Simulation summary

When mitrofanovite Pt3Te4 is calculated with r2SCAN+D4, the formation energy is -0.41 eV/atom.
When orthorhombic Ba2Sn2Bi [Immm, no. 71] is calculated with r2SCAN+rVV10, the bulk modulus is 37 GPa.
We ran Boltzmann equation in PBEsol on B1 YN (temperature: 300) and found that its mean width of the phonons, as a share of their frequency, at 300 K by the Boltzmann equation in PBEsol is 1.89 % and its share of the lattice thermal conductivity that is tunnelling between modes at 300 K by the Boltzmann equation in PBEsol is 0.79 %.
We ran r2SCAN+rVV10 on tetragonal CdBeSe2 [I-42d, no. 122] (temperature: 300) and found that its lattice thermal conductivity along c at 300 K by the Boltzmann equation in r2SCAN is 6.35 W/(m K).
We ran r²SCAN on double perovskite Sr2MgWO6 [I4/m, no. 87] and found that its volume is 12.4 Å³/atom.
When triclinic Pb3(BO3)2 [P-1, no. 2] is calculated with HSE06, the calculated band gap is 3.26 eV.
We ran r2SCAN with the coupling to phonons on tetragonal Ti2Ga3Al [I-4m2, no. 119] (spin-orbit: if heavy) and found that its Sommerfeld coefficient γ in r2SCAN, with any correction for spin-orbit coupling is 4.43 mJ/(mol K²).
When rhombohedral Gd3Pd4 [R-3, no. 148] is calculated with r2SCAN, Reuss's bound at 300 K, the Reuss bulk modulus at 300 K by r2SCAN is 90.9 GPa.
We ran DD-r2SCANH with spin-orbit coupling on La2ReO5 [I4/m] and found that its excess of the least direct gap over the band gap by DD-r2SCANH is 0.01 eV.
We ran r²SCAN on tetragonal TiWN2 [P4/mmm, no. 123] and found that its magnetic moment is 0.00 μB/atom.
When orthorhombic Sc4Se3S [Cmmm, no. 65] is calculated with r²SCAN, the contrast of the reflectance between polarisations at 633 nm is 4 points, the mean ε2 of the transitions between bands from 800 to 2500 nm is 23.4, the mean absorption of a small sphere in water from 700 to 1350 nm is 8.1 μm² per μm³ and the mean absorption of a small sphere in water from 400 to 700 nm is 35.9 μm² per μm³.
We ran r²SCAN on the (21-30) face of hexagonal Hf5CuPb3 [P63/mcm, no. 193] and found that its work function is 4.23 eV.